Calculated properties

We ran PBEsol on BaLaAu2Sb2 (P-6m2) and found that its net moment is 0.00 μB/atom.
When HgZnTe2 (I-42d) is calculated with r²SCAN+rVV10, the net moment is 0.00 μB/atom.